Computed values

When Rb2Pb2S3 [C2/m] is calculated with r2SCAN+SOC (remark: doubtful), the harmonic mean of the directional hole effective masses is 1.756 mₑ.
When Sn2Ge2S2TeSe [Pm] is calculated with r2SCAN+rVV10, the harmonic mean of the directional hole effective masses is 0.997 mₑ, the highest Γ-point phonon frequency of the simulation cell is 270.6 cm⁻¹ and the mixing energy relative to SnGeSSe and SnGeSTe in the Pmn21 structure is 4.477 meV/atom.
We ran PBEsol on Cs2AuP [Cmcm] and found that its harmonic mean of the directional hole effective masses is 0.671 mₑ, its VRH shear modulus G is 6.43 GPa, its isotropic Young's modulus in the Voigt–Reuss–Hill (VRH) scheme is 17.37 GPa, its highest Γ-point phonon frequency of the simulation cell is 300.9 cm⁻¹, its Poisson's ratio (Voigt–Reuss–Hill average) is 0.351 and its longitudinal acoustic velocity (polycrystalline average) is 2.131 km s⁻¹.
When Cs3KAu2As2 [Pm] is calculated with PBEsol, the harmonic mean of the directional hole effective masses is 1.464 mₑ, the VRH shear modulus G is 7.11 GPa, the isotropic Young's modulus in the Voigt–Reuss–Hill (VRH) scheme is 18.91 GPa, the highest Γ-point phonon frequency of the simulation cell is 209.1 cm⁻¹, the Poisson's ratio (Voigt–Reuss–Hill average) is 0.330 and the longitudinal acoustic velocity (polycrystalline average) is 2.153 km s⁻¹.
We ran PBEsol on Ba4MgSe5 [R-3m] and found that its harmonic mean of the directional hole effective masses is 0.513 mₑ, its VRH shear modulus G is 20.10 GPa, its isotropic Young's modulus in the Voigt–Reuss–Hill (VRH) scheme is 52.21 GPa, its elastic constant C11 is 62.93 GPa and its elastic constant C12 is 32.68 GPa.
We ran r2SCAN on SrSe4 [C2/c] and found that its harmonic mean of the directional hole effective masses is 0.891 mₑ.
When AgZnInS3 [Cm] is calculated with r2SCAN (remark: doubtful), the harmonic mean of the directional hole effective masses is 1.078 mₑ.
When Lu3BiO4Br4 [I4mm] is calculated with PBEsol, the harmonic mean of the directional hole effective masses is 1.219 mₑ.
We ran r2SCAN on RaSnCl5F [Cm] (remark: doubtful) and found that its harmonic mean of the directional hole effective masses is 1.898 mₑ.
We ran r2SCAN on LiAuO2 [Cmcm] (remark: doubtful) and found that its harmonic mean of the directional hole effective masses is 1.898 mₑ.
When Hf2SnS6 [C2/m] is calculated with r2SCAN+rVV10, the harmonic mean of the directional hole effective masses is 0.879 mₑ and the highest Γ-point phonon frequency of the simulation cell is 336.4 cm⁻¹.
When Rb3ClBr2 [P-3m1] is calculated with LDA, the harmonic mean of the directional hole effective masses is 1.755 mₑ.
When CsKIn2O2 [Cm] is calculated with r2SCAN, the harmonic mean of the directional hole effective masses is 1.155 mₑ.
We ran r2SCAN on LuInGa2N4 [P3m1] and found that its harmonic mean of the directional hole effective masses is 0.717 mₑ.
We ran PBEsol on CsRbCa2Sb2 [P4mm] (remark: doubtful) and found that its harmonic mean of the directional hole effective masses is 0.941 mₑ.
When La2ZnHfO6 [R-3] is calculated with PBEsol, the harmonic mean of the directional hole effective masses is 0.950 mₑ.
When MgZn2STeSe [C2] is calculated with PBEsol, the harmonic mean of the directional hole effective masses is 0.330 mₑ, the VRH shear modulus G is 22.21 GPa, the isotropic Young's modulus in the Voigt–Reuss–Hill (VRH) scheme is 58.90 GPa, the highest Γ-point phonon frequency of the simulation cell is 333.4 cm⁻¹, the mixing energy relative to MgZn2SSe2 and MgZn2STe2 in the Imm2 structure is 7.083 meV/atom and the Poisson's ratio (Voigt–Reuss–Hill average) is 0.326.
We ran AM05 on SrZn2Cl2F4 [Cm] (remark: doubtful) and found that its harmonic mean of the directional hole effective masses is 2.788 mₑ.
When arsenic sulfoiodide [C2/m] is calculated with r2SCAN+D3(BJ), the harmonic mean of the directional hole effective masses is 0.523 mₑ.
When Na2ScSbTe4 [P2/m] is calculated with MS0, the harmonic mean of the directional hole effective masses is 0.280 mₑ.
We ran r2SCAN on Ga2AlB2N5 [R3m] and found that its harmonic mean of the directional hole effective masses is 0.698 mₑ.
When Ba2LuPO6 [Fm-3m] is calculated with PBEsol (remark: doubtful), the harmonic mean of the directional hole effective masses is 1.844 mₑ.
We ran TPSS on AlB4N5 [I-4m2] (remark: doubtful) and found that its harmonic mean of the directional hole effective masses is 0.930 mₑ.
We ran rVV10 on Ba2TeI2 [R-3m] and found that its harmonic mean of the directional hole effective masses is 0.707 mₑ, its VRH shear modulus G is 7.98 GPa, its isotropic Young's modulus in the Voigt–Reuss–Hill (VRH) scheme is 20.80 GPa, its elastic constant C11 is 32.61 GPa and its elastic constant C12 is 11.07 GPa.
We ran r2SCAN on GaAl4P4N [P1] and found that its harmonic mean of the directional hole effective masses is 0.461 mₑ, its highest Γ-point phonon frequency of the simulation cell is 617.1 cm⁻¹ and its mixing energy relative to GaAl4P5 and GaAl4N5 in the I-4 structure is 98.09 meV/atom.
We ran r2SCAN+D3(BJ) on C2I4S2 [P2_1/c] (remark: doubtful) and found that its harmonic mean of the directional hole effective masses is 0.770 mₑ.
We ran r2SCAN on Sr4O2IBr3 [Cm] (remark: doubtful: two programs disagree under PBEsol) and found that its harmonic mean of the directional hole effective masses is 2.211 mₑ.
We ran LDA on KVCl6 [R-3] (remark: doubtful) and found that its harmonic mean of the directional hole effective masses is 0.756 mₑ.
When Cs4RbCuO2Se [P4/mmm] is calculated with mBEEF (remark: doubtful), the harmonic mean of the directional hole effective masses is 2.488 mₑ.
We ran mBEEF on Cs3TaTe2Po2 [Fmm2] and found that its harmonic mean of the directional hole effective masses is 1.198 mₑ.
We ran LDA on BeCdGeS2O2 [C2] and found that its harmonic mean of the directional hole effective masses is 0.634 mₑ and its mixing energy relative to BeCdGeO4 and BeCdGeS4 in the I-4 structure is 35.37 meV/atom.
When Al3Tl2P3S3 [Pm] is calculated with r2SCAN+SOC (remark: doubtful), the harmonic mean of the directional hole effective masses is 1.407 mₑ.